Experimentally, TiGe (Pnma) has a resistivity of 152.2 μΩ cm (298 K). At the DFT (r2SCAN) level, TiGe (titanium germanide) (Cmcm, orthorhombic) shows a resistivity ρ at 300 K of 40 μΩ cm.
According to BEEF-vdW, PbSiTe3 (P-31m, trigonal) has an E_f of -0.2 eV/atom.